With PBEsol, we obtain for HfTiNi2SiGe [Cm] (remark: doubtful) a hole mass (harmonic mean over directions) of 0.831 m_e.
Calculations on a Na substitutional on Zn in Cu2ZnGeTe4 [I-42m] (substitution level 1/4) with r2SCAN yield a lattice constant a of 6.079 Å, a lattice constant c of 11.99 Å, a mean distance from the doped site to its 4 nearest neighbours of 2.877 Å and a change in volume per atom of 1.757 %.
With HSE06, we obtain for neutral interstitial B in SrZnB2O5 [C2] (27-atom cell, chemical potentials of the pure elements) (remark: doubtful: it includes the strain energy of another functional's geometry) a defect formation energy of 3.42 eV.
Calculations on La4RuIr [Cmmm] with PBEsol yield an energy of formation of -0.34 eV/atom.
With r2SCAN, we obtain for Ge substituting for Sb (site 2 of 4) in In4AlAsSb4 [Imm2] (1 in 12) a substitution energy of 0.96 eV.
With MS0, we obtain for the ScZr2Ni2(100) surface [P4/mbm] (7.3 Å thick) a work function of 3.76 eV.
Calculations on a neutral Mg-on-Pd antisite (12-fold site) in MgPd5Ga [P4/mmm] (28-atom cell) with mBEEF yield a density of states within about 0.4 eV of the Fermi level of 0.469 states/eV per atom.
Calculations on a Sb substitutional on Si in Cd4SiSe6 [Cc] (substitution level 1/4) with LDA (remark: doubtful: it includes the strain energy of another functional's geometry) yield a substitution energy of 1.99 eV.
With optB88-vdW, we obtain for Ba2Ag3In4Ga [P-4m2] a density of states within about 0.4 eV of the Fermi level of 0.576 states/eV per atom.
Calculations on a Ni substitutional on Co in delafossite PdCoO2 [R-3m] (substitution level 1/7) with OFR2 yield a density of states within about 0.4 eV of the Fermi level of 0.315 states/eV per atom, a spin polarisation near the Fermi level of 23.23 %, a net spin moment of the cell of 1.535 μB and a largest spin moment on one atom of 1.017 μB.
Calculations on BaAuO2 [P6_3/mmc] with TM yield a density of states within about 0.4 eV of the Fermi level of 1.107 states/eV per atom.
Calculations on LaAu2Zn2 [I4/mmm] with HSE12s yield a density of states within about 0.4 eV of the Fermi level of 0.471 states/eV per atom.
With rev-vdW-DF2, we obtain for Hf2Ta2SSe7 [P3m1] a density of states within about 0.4 eV of the Fermi level of 0.362 states/eV per atom.
Calculations on the (100) surface of Ru3Co3Ni2Al4 [P2/m] (6.1 Å film) with PBEsol yield a work function of 4.88 eV.
Calculations on Cd3Zn2S3Te2 [Cm] with r2SCAN yield a lattice constant a of 13.98 Å, a lattice constant b of 4.207 Å and a lattice constant c of 10.30 Å.
Calculations on NiCo2S4 [I41/amd] with SCAN yield a density of states within about 0.4 eV of the Fermi level of 0.531 states/eV per atom.
With r2SCAN, we obtain for Fe4RuCoAl6 [Cmmm] a volume of 12.1 Å³/atom.
Calculations on the V5Pd7(100) surface [C2/m] (8.1 Å thick) with PBEsol yield a density of states within about 0.2 eV of the Fermi level of 1.318 states/eV per atom.
Calculations on Sn substituting for Si (4-fold site) in Ce2Si7 [Cmmm] (1 in 28) with SCAN yield a density of states within about 0.4 eV of the Fermi level of 0.924 states/eV per atom.
With DD-RSH-CAM, we obtain for a neutral Se vacancy defect (site 3 of 3) in Hf2Zr2S5Se3 [Pm] (24-atom supercell) (remark: doubtful: the moment doesn't fit the electron count, so bands are partly filled on this k-mesh) a theoretical widest gap near the Fermi level of 0.575 eV, a theoretical gap between filled and empty levels of 0.000 eV, a net spin moment of the cell of 1 μB and a largest spin moment on one atom of 0.142 μB.
With MS-B86bl, we obtain for Ta4NbCN4 [P3m1] a density of states within about 0.4 eV of the Fermi level of 0.310 states/eV per atom.
Calculations on neutral interstitial Cu in CuSO3 [C2/m] (30-atom supercell) with rVV10 yield a largest shift of a host atom of 0.226 Å.
Calculations on the NaAsS2(001) surface [C2/c] (5.5 Å thick) with HSE12 (remark: doubtful: it includes the strain energy of another functional's geometry) yield a surface energy of 0.08 J/m2.
With PBEsol, we obtain for CuCo2As2O8 [P-1] a shear modulus (Hill average) of 34.28 GPa, a Young's modulus (Hill average) of 89.36 GPa, a largest spin moment on one atom of 2.587 μB, a Poisson's ratio (Hill average) of 0.303, a longitudinal speed of sound in a polycrystal of 4.984 km/s and a transverse speed of sound in a polycrystal of 2.647 km/s.